Computed values

crystal; case; method; quadrupole coupling eQVzz/h of ⁶⁹Ga [MHz]; net spin on the atom (in its Voronoi cell) [electrons]
gallium nitride; cobalt interstitial (Coᵢ), charge +2, spin 3/2, about C3v symmetry, nucleus: Ga with 4 N at 1.94 to 1.98 Å, 3.82 Å from the atom with the most spin, mean of 3 alike; r2SCAN on HSE06 geometries; 8.58; 0.002